Calculations on a (100)-oriented surface of BaRuIrAs2 (I-4m2) (6.1 Å thick) with HSE06 yield a calculated bandgap of 0.00 eV.
Calculations on In3Ga2P3Sb2 (F222) with r2SCAN yield a calculated bandgap of 0.28 eV.